DFT results

[r²SCAN] KRhSeS (space group C2/m): bulk elastic modulus = 64 GPa
[MACE-MPA-0 (machine-learned potential)] NiAu4Sn10 (space group R-3m), (10-11) surface, 7.9 Å film: surface energy σ = 0.46 J/m^2
[LDA] Ti3V, (110) film, about 11 Å thick, with Ta for the outermost Ti: electronic DOS in a window of about ±0.2 eV centered on the Fermi energy = 1.678 states/eV per atom
[PBEsol] Pb7S4Se3 (space group C2/m), neutral S-site vacancy (V(S)) (site 2 of 2), 42-atom host supercell: theoretical ε(lowest unoccupied) − ε(highest occupied) = 0.124 eV
[HSE06] (1 0 0)-oriented Hf5N4 surface (space group I4/m), t_film = 10.6 Å (remark: doubtful: it includes the strain energy of another functional's geometry): surface energy σ = 2.22 J/m^2
[HISS] (11-20)-oriented BaMnPtO6 surface (space group P312), t_film = 10.2 Å: EA = 5.55 eV
[r²SCAN] Ga5P4Sb (space group I-4), (100) surface, 17.6 Å film: ionization energy = 4.93 eV
[HSE06] HfWTi2O8 (space group C2), neutral Hf-on-Ti antisite (Hf(Ti)), 36-atom host supercell (remark: doubtful: the cells may be in different spin or electronic states, so their differences needn't come from the stated change): electronic DOS in a window of about ±0.4 eV centered on the Fermi energy = 0.058 states/eV per atom, spin polarization near the Fermi level = 87.97 %, maximum site-projected spin moment = 0.879 μ_B
[r²SCAN] Cd4PdPtCu6 (space group R-3m): atomic volume = 15.2 Å3/atom
[r²SCAN] CsRb3Pt2Bi4 (space group Amm2): formation energy from the elements = -0.47 eV/atom
[HSEsol] CdMnBr4 (space group R-3m): theoretical widest DOS gap near the Fermi level E_F = 3.722 eV, theoretical ε(lowest unoccupied) − ε(highest occupied) = 3.722 eV, maximum site-projected spin moment = 4.570 μ_B
[r²SCAN] RhPt5, (100) film, approximately 10 Å thick, with Pd on the outermost Pt sites: electron work function = 5.04 eV